DFT (PBEsol) run on tetragonal RhPdZn2 (P4/mmm) (remark: doubtful) finished: mean Fermi speed = 7.645 10⁵ m/s